BCl3* on Ru(0001); rev-vdW-DF2; nearest surface Ru distance from adsorbate Cl 2.45 Å; nearest surface Ru distance from adsorbate B 2.35 Å; d(Cl–B) in the adsorbate 1.91 Å